{"formula": "SnPt7Al4", "sg": "Cm, No. 8", "case": "distant dopant pair", "xc": "CHGNet 0.3.0 (machine-learned potential)", "pairwise interaction energy ΔE_int (positive = repulsive) [eV]": 0.249}